First-principles data

compound & symmetry & method & remark & formation energy [eV/atom] & observed \\
\hline
ordered Ba0.5Ca1.5IrAgN & Fmmm & hybrid DFT (HSE06) & - & -0.5 & - \\
In3 Na1 P2 Te2 & P-4m2 & PET-MAD-S 1.6 (machine-learned potential) & - & -0.5 & - \\
Ir3 Si1 & I4/mcm & WC & - & -0.4 & formation enthalpy -0.398 eV/atom (298 K) \\
ordered PtBr2.5Cl0.5I & Cm & PET-OMAD-S+D3(BJ) (machine-learned potential) & - & -0.5 & - \\
Au1 Cu1 Sn1 & F-43m & DFT (r2SCAN) & - & 0.0 & - \\
B1 Y5 & R-3m & DFT (LDA) & doubtful: it includes the strain energy of another functional's geometry & 0.1 & - \\
C1 Cu1 N1 S1 & P63mc & DFT (r2SCAN) & - & 0.1 & - \\
Au1 Ca1 La2 Sr1 & P4/mmm & MACE-MPA-0 (machine-learned potential) & - & -0.2 & - \\
Au3 V1 Y2 & R-3m & DFT-PBEsol & - & -0.4 & - \\
Ca1 Se4 Sn1 Sr2 & P2/m & DFT (r2SCAN) & - & -1.8 & - \\
Br1 Cl1 Cs1 Cu1 & Cmcm & MACE-MPA-0 (machine-learned potential) & - & -1.2 & - \\
Cu2 Ti1 & Cmcm & optPBE-vdW & - & -0.1 & - \\
Al3 Au1 La1 & I4mm & optB88-vdW & - & -0.7 & - \\
Co6 Ge1 Si2 Zn3 & Cmmm & rMS-RPBEl & - & -0.3 & - \\
H1 Hf1 N1 & F-43m & DFT (LDA) & - & -1.5 & - \\
KCdAs & P4/nmm & PBEsol+D3 & doubtful: it includes the strain energy of another functional's geometry & -0.4 & - \\
Cd1 K2 S4 Sn1 & I-42m & PET-MAD-S 1.6 (machine-learned potential) & - & -1.1 & - \\
strontium tetrasulfide (SrS4) & P2/m & TM & - & -0.8 & - \\
B2 Fe1 Mn2 & Cmmm & DFT (r2SCAN) & - & -0.3 & - \\
N1 Sn1 Zr2 & R-3m & DFT-PBEsol & - & -1.2 & - \\
Au1 Co1 Fe3 Ti1 & R3m & MACE-MPA-0 (machine-learned potential) & - & -0.1 & - \\
As4 Bi1 Ga4 In1 & Imm2 & SCAN & doubtful: it includes the strain energy of another functional's geometry & -0.2 & - \\
Ba2 Ca1 Si6 & R-3 & LAK & doubtful: it includes the strain energy of another functional's geometry & -0.3 & - \\
MgTiN2 & I41/amd & DFT (r2SCAN) & - & -1.5 & - \\